Calculated properties

## potassium manganese oxide KMnO2 in I-42d
HSE06 results
average altermagnetic spin splitting (HSE06): 0.023 eV

## tungsten boride W2B in I4/mcm
PBEsol results
K0: 350 GPa

## cesium tin germanide Cs4SnGe8 in P1
r2SCAN results
cell volume per atom: 38.9 Å3/atom

## CrRu2Rh2 intermetallic in Cmcm
r2SCAN results
net magnetization: 0.00 μB/atom